## rearranged form of bare β-Si3N4(0001), one impact of a neutral 5 eV H atom, incident along the normal, on a line that passes 1.78 Å from N 0.8 Å below the top and 0.46 Å from Si 1.9 Å below the top, slab at 0 K, depths below the host's highest atom, negative above it
r²SCAN molecular dynamics results
remark: one trajectory, not a mean
depth of the incident particle at 12.6 fs: 0.51 Å
depth of the incident particle at 14.8 fs: 0.09 Å
depth of the incident particle at 16.9 fs: -0.36 Å
depth of the incident particle at 19 fs: -0.81 Å
depth of the incident particle at 23.3 fs: -1.73 Å
depth of the incident particle at 25.4 fs: -2.20 Å

## Si(100)-2×1 fully covered by F-Si-Si-F dimers, one impact of a neutral 50 eV Ar atom, incident along the surface normal, impact point 0.1 Å from the centre of the widest gap among the topmost atoms, path 1.89 Å from Si at 1.2 Å below the top and 0.15 Å from Si at 2.5 Å below the top, substrate at 0 K, depths relative to the highest host atom, positive downward
r²SCAN molecular dynamics results
remark: the slab is thin for this impact; one trajectory, not a mean
depth of the incident particle at 26.2 fs: 0.51 Å
depth of the incident particle at 31.1 fs: 1.14 Å
depth of the incident particle at 32.3 fs: 1.26 Å
depth of the incident particle at 84.7 fs: 2.38 Å
depth of the incident particle at 209.9 fs: 3.41 Å
depth of the incident particle at 377.9 fs: 3.17 Å